DFT results

compound, system, functional, remark, result
B adatom on the stepped Ir(211) surface, "1.4 B/nm², most stable site", rev-vdW-DF2, -, height of B relative to the top atomic plane of the clean surface 0.04 Å; B–Ir nearest-neighbour distance 2.10 Å; B Bader charge 0.28 e
TS for inward diffusion of B at Cu(100), "1.7 B atoms per nm², between the lowest-energy site up to 2.15 Å below the surface and the lowest-energy site 2.15–4.3 Å below it", rev-vdW-DF2, "a whole plane shifted sideways, so it may depend on the slab's size", height of B relative to the top atomic plane of the clean surface -2.27 Å; B–Cu nearest-neighbour distance 1.89 Å; B Bader charge -0.13 e
atomic B on the FM Ni(111) surface, "2.1 B/nm², most stable site", rev-vdW-DF2, -, height of B relative to the top atomic plane of the clean surface 1.14 Å; B–Ni nearest-neighbour distance 1.86 Å; B Bader charge 0.15 e; Δm of the slab -1.5 Bohr magnetons